Computed values

PbGe2Te3 (Cm, #8), biaxial ε_∥ = -1%, (001) plane
functional: r2SCAN
remark: without LO-TO splitting
highest optical phonon frequency at Γ: 154 cm^-1

AlNi6Zr (P4/mmm, #123)
functional: HSE06
remark: without LO-TO splitting
highest optical phonon frequency at Γ: 325 cm^-1

AlGa3N2Sb2 (R3m, #160)
functional: r2SCAN
remark: without LO-TO splitting
highest optical phonon frequency at Γ: 735 cm^-1

barium hexafluorostannate (Fm-3m, #225), biaxial ε_∥ = -0.8%, (001) plane
functional: HSE06
remark: without LO-TO splitting
highest optical phonon frequency at Γ: 613 cm^-1

SnNiLuLi (F-43m, #216), biaxial ε_∥ = -1%, (001) plane
functional: SevenNet-l3i5 (machine-learned potential)
remark: without LO-TO splitting
highest optical phonon frequency at Γ: 376 cm^-1

NiTiGe (Pnma, #62), biaxial ε_∥ = -1.5%, (001) plane
functional: r2SCAN
remark: without LO-TO splitting
highest optical phonon frequency at Γ: 325 cm^-1

diyttrium carbide electride, biaxial ε_∥ = +0.8%, (0001) plane
functional: LDA
remark: without LO-TO splitting
highest optical phonon frequency at Γ: 394 cm^-1

ZrSn2C3 (Imm2)
functional: PET-OMat-S (machine-learned potential)
remark: without LO-TO splitting
highest optical phonon frequency at Γ: 617 cm^-1